DFT results

formula & symmetry & method & result \\
\hline
triclinic C$_9$H$_{16}$B$_9$NO & P$\bar{1}$ & r²SCAN+rVV10 & first-neighbor distance r(H–N) 1.01 Å; first-neighbor distance r(C–H) 1.08 Å; first-neighbor distance r(H–B) 1.19 Å; first-neighbor distance r(C–O) 1.31 Å; nearest-neighbour spacing d(C–C) 1.38 Å; first-neighbor distance r(B–N) 1.51 Å \\
triclinic WLi$_2$Si$_2$O$_7$ & P$\bar{1}$ & r²SCAN+U & first-neighbor distance r(Si–O) 1.60 Å; first-neighbor distance r(Li–O) 1.95 Å; first-neighbor distance r(W–O) 1.98 Å \\
monoclinic PtCoPr$_2$O$_6$ & P2$_1$/c & r²SCAN+U & E$_{form}$ -2.41 eV/atom \\
orthorhombic PtRb$_2$SeS & Imm2 & r²SCAN+rVV10 & first-neighbor distance r(Pt–S) 2.39 Å; first-neighbor distance r(Pt–Se) 2.48 Å; first-neighbor distance r(Rb–S) 3.36 Å \\
trigonal NbSrSbO$_6$ & P$\bar{3}$1c & r2SCAN & modulus of the niobium nuclear quadrupole coupling e²Qq/h 31.8 MHz; highest nuclear quadrupole resonance frequency of niobium 5.30 MHz; main component V$_{zz}$ of the EFG tensor at Sb 0.94 ×10²¹ V/m²; η of the EFG at Sb 0.00; modulus of the antimony nuclear quadrupole coupling e²Qq/h 12.3 MHz; highest nuclear quadrupole resonance frequency of antimony 3.70 MHz \\
rhombohedral Os$_2$Ti$_5$ & R$\bar{3}$m & r2SCAN & mean atomic volume 15.5 Å^3/atom \\
NiCu2Zn6 & P-3m1 & r2SCAN & elastic tensor component C$_{11}$ 231 GPa; elastic tensor component C$_{12}$ 92.5 GPa; elastic tensor component C$_{13}$ 61.3 GPa; elastic tensor component C$_{33}$ 233 GPa; elastic tensor component C$_{44}$ 38.5 GPa; elastic tensor component C$_{14}$ 40.6 GPa \\
tetragonal SnPtCoO$_6$ & P4$_2$nm & r²SCAN+U & B$_0$ 218 GPa \\